DFT results

compound & space group & functional & result \\
\hline
P$_2$TiW & Imm2 & r2SCAN, from the optical spectrum & Drude plasma frequency 1.56 eV \\
Ba$_4$I$_2$Sb$_5$ & I4/mmm & optB86b-vdW & total magnetic moment per atom 0.00 Bohr magnetons per atom \\
Br$_2$La$_2$P & P-3m1 & anisotropic Eliashberg theory in r2SCAN & Tc within anisotropic Migdal-Eliashberg theory at the r2SCAN level 0.0 K \\
GaVZr & Cmcm & r2SCAN & formation enthalpy -0.41 eV/atom \\